## ferroelectric orthorhombic hafnium oxide, W atom occupying a Hf lattice site (WHf), charge +1, spin 1/2, about C1 symmetry, nucleus: Hf with 7 O at 2.03 to 2.26 Å, 3.48 Å from the atom with the most spin
PBEsol on HSE06 geometries results
remark: the electron may be partly the host's own
net spin on the atom (in its Voronoi cell): 0.004 electrons